crystal & case & method & remark & lower limit of log10(uptake rate on TiN(100) / uptake rate on SiO$_2$) at 150 °C & lower limit of log10(uptake rate on TiN(100) / uptake rate on SiO$_2$) at 250 °C & lower limit of log10(uptake rate on TiN(100) / uptake rate on SiO$_2$) at 350 °C & upper end of the estimated range of log10 of the TiN(100)-to-SiO$_2$ uptake rate ratio at 150 °C & upper end of the estimated range of log10 of the TiN(100)-to-SiO$_2$ uptake rate ratio at 250 °C & upper end of the estimated range of log10 of the TiN(100)-to-SiO$_2$ uptake rate ratio at 350 °C \\
\hline
bare TiN(100) versus amorphous SiO2 with 4.1 OH per nm² & initial uptake of bis(cyclopentadienyl)dihydridomolybdenum after the inhibitor butanethiol (100 Pa; a full layer wherever it stays), precursor at 10 Pa & transition-state theory on r²SCAN+rVV10 (no better than guessing on published processes) & this method missed its lab check on sticking probabilities; first steps on ideal surfaces, not a film's selectivity; one patch of a glass that a learned potential made; the limits are for a further step that takes 1 s or no time; the slab has a lower form; this approach missed its lab check on selectivity; uptake on SiO2 may be too high; uptake on TiN(100) is rough & -95.5 & -73.5 & -59.9 & -46.9 & -38.0 & -32.0 \\